First-principles data

Calculations on interstitial Cl in 4H-carborundum with DFT-HSE06 yield a distance from the Cl atom to its nearest neighbour, C (charge +1) of 1.67 Å, a distance from the Cl atom to its nearest neighbour, C (charge 0) of 1.68 Å and a distance from the Cl atom to its nearest neighbour, C (charge -1) of 1.69 Å.

With DD-RSH-CAM, we obtain for a Cl-on-N substitution in orthorhombic silicon carbodiimide nitride (Si₂CN₄) (space group No. 41) (substitutional site 8b, coordination number 1 with C ligands, mean bond length at the site 1.21 Å) a distance from the Cl atom to its nearest neighbour, C (charge +2) of 1.56 Å, a displacement of the Cl atom from the lattice site (charge +2) of 1.59 Å, a distance from the Cl atom to its nearest neighbour, Si (charge 0) of 2.02 Å and a displacement of the Cl atom from the lattice site (charge 0) of 0.62 Å.